According to HISS, an O vacancy with added H near the interface of amorphous Al2O3 on amorphous InGaZn4O7 (0.1 Å into the amorphous Al2O3 from interface 1) (remark: one site in one model; a metastable level in HSE06; the glass itself may hold the carrier; the passivant doesn't stay bonded at the defect; includes a wider rearrangement of the stack; its depth differs with its charge; the same calculation in HSE06 missed its lab check) has an E(+2/+1) − EV, with EV of amorphous InGaZn4O7 of 0.79 eV. According to TASK, O vacancy near the amorphous HfO2/amorphous InGaZn4O7 interface (at a depth of 5.4 Å in amorphous HfO2 from interface 1) (remark: one site in one model; one charge is only metastable; the defect moves or rebonds away from this site; a lower structure may be missing; the same calculation in HSE06 missed its lab check) has an E(+2/+1) − EV, with EV of amorphous InGaZn4O7 of 5.01 eV and an E(+2/0) − EV, with EV of amorphous InGaZn4O7 of 4.02 eV.